Compound & System & Theory & Remark & Result \\
\hline
amorphous indium gallium oxide with an atomic In:Ga ratio of 3:1 & In atom (neighbours O at 2.09, 2.13, 2.17, 2.17 and 2.22 Å; nearest metal In at 3.23 Å; 2.77 Å from the defect) at an O vacancy (charge +2; the missing O was bonded to 3 In; nearest metals In at 2.3 Å, In at 2.4 Å, In at 2.5 Å, In at 2.8 Å and Ga at 3.7 Å) & HSE06 ΔSCF on r2SCAN geometries & not checked against measurements; a learned potential made the glass; without the cell's charged background, about 0.2 eV higher per unit of positive charge & core-level In 3d binding-energy shift (relative to its element's mean in the defect-free film) 0.46 eV \\
amorphous phase of In-Ga-Zn-O with 10:1:1 cation stoichiometry & In atom (neighbours O at 2.13, 2.16, 2.23, 2.23 and 2.51 Å; H at 1.85 Å; nearest metal In at 3.27 Å; 1.85 Å from the defect) at an O vacancy holding one H (charge -1; as H on metal; the missing O was bonded to 3 In; nearest metals In at 2.1 Å, In at 2.1 Å, In at 3.1 Å, In at 3.6 Å and Ga at 3.7 Å) & HSE06 ΔSCF on r2SCAN geometries & not checked against measurements; a learned potential made the glass; it may ionize in a larger cell; metals trap two of the electrons, and in HSE06 such forms are almost never as stable as charge +1; includes a lasting rearrangement of the glass; without the cell's charged background, about 0.2 eV higher per unit of positive charge & core-level In 3d binding-energy shift (relative to its element's mean in the defect-free film) -0.03 eV \\
low-density non-crystalline InGaZnO$_{4}$ (mass density 4.75 g/cm³) & In atom (neighbours O at 2.05, 2.06, 2.08, 2.15 and 2.24 Å; nearest metal Ga at 2.78 Å), pristine, quenched model 5 & LAK ΔSCF on r2SCAN geometries & not checked against measurements; a learned potential made the glass & core-level In 3d binding-energy shift (relative to its element's mean in the defect-free film) 0.14 eV \\
amorphous In-Zn oxide (In:Zn = 1:5) & In atom (neighbours O at 2.09, 2.18, 2.20, 2.22, 2.24 and 2.25 Å; nearest metal Zn at 2.79 Å), defect-free, quenched sample 1 & r2SCAN ΔSCF & not checked against measurements; a learned potential made the glass & core-level In 3d binding-energy shift (relative to its element's mean in the defect-free film) -0.29 eV \\
amorphous HfO2 on amorphous In3GaZn2O8 & In atom (bonded to 5 O at 2.04 to 2.23 Å; 2.4 Å from the defect's centre; 2.5 Å into the amorphous In3GaZn2O8 from the interface) at an O vacancy (charge +2; 1.6 Å into the amorphous In3GaZn2O8 from the interface) in a stack & r2SCAN ΔSCF on HSE06 geometries & atoms' shifts narrowly missed their lab check; one small model of the interface; includes a wider rearrangement of the stack & core-level In 3d binding-energy shift (relative to the same atom without the defect) 0.64 eV \\
amorphous indium gallium oxide with an atomic In:Ga ratio of 1:1 & In atom (neighbours O at 2.05, 2.10, 2.17, 2.17 and 2.26 Å; nearest metal Ga at 3.27 Å; 2.71 Å from the defect) at interstitial H (charge +1; as a hydroxyl; nearest metals In at 2.7 Å, In at 2.7 Å, In at 2.9 Å, Ga at 2.9 Å and In at 3.0 Å) & r2SCAN ΔSCF & not checked against measurements; a learned potential made the glass; without the cell's charged background, about 0.2 eV higher per unit of positive charge & core-level In 3d binding-energy shift (relative to its element's mean in the defect-free film) 0.40 eV \\
amorphous phase of In-Ga-Zn-O with 2:1:1 cation stoichiometry & In atom (with a share of the trapped electrons; neighbours O at 2.05, 2.12 and 2.16 Å; nearest metal Ga at 2.69 Å; 1.92 Å from the defect) at an O vacancy (charge 0; the missing O was bonded to 1 In, 1 Ga and 1 Zn; nearest metals Ga at 1.5 Å, In at 1.9 Å, Zn at 2.5 Å, Ga at 3.4 Å and Zn at 3.5 Å) & HSE06 ΔSCF on r2SCAN geometries & not checked against measurements; a learned potential made the glass & core-level In 3d binding-energy shift (relative to its element's mean in the defect-free film) -0.32 eV \\
amorphous phase of In-Ga-Zn-O with 3:2:1 cation stoichiometry & In atom (neighbours O at 2.13, 2.19, 2.20 and 2.30 Å; H at 1.77 Å; nearest metal Ga at 2.92 Å; 1.77 Å from the defect) at an O vacancy holding one H (charge -1; as H on metal; the missing O was bonded to 2 In and 1 Zn; nearest metals In at 2.0 Å, Zn at 2.3 Å, In at 2.5 Å, Ga at 2.8 Å and Ga at 3.4 Å) & HSE06 ΔSCF on r2SCAN geometries & not checked against measurements; a learned potential made the glass; it may ionize in a larger cell; metals trap two of the electrons, and in HSE06 such forms are almost never as stable as charge +1; without the cell's charged background, about 0.2 eV higher per unit of positive charge & core-level In 3d binding-energy shift (relative to its element's mean in the defect-free film) 0.55 eV \\